DFT results

Task: estimate the rev-vdW-DF2 result for the band of the antisymmetric N-H stretch of hydrogen-bonded NH2 bonded to Si (one mode per cell) at the reacting site before the step N-MoF5* + NH3 → N-MoF4(NH2)* + HF (earlier: MoF6 binds at N-H and loses F as HF; one surface proton had also moved) on β-phase Si3N4 (0001) surface with areal densities of 6.0 NH2/nm² and 6.0 NH/nm² (1.5 nm² cell) (remark: such values missed their lab check in r2SCAN+rVV10).
Answer: harmonic wavenumber 3468 cm-1

Q: What does rev-vdW-DF2 give for the band of the Si-H stretch of SiH bonded to Ge and two Si (one mode per cell) at the reacting site before the step SiH2Cl2(g) → SiHCl2* + H* (at two bonded surface atoms (bare Ge and bare Ge)) on otherwise H-terminated Si(110) (1.3 nm² cell)?
A: The harmonic wavenumber is 2049 cm-1.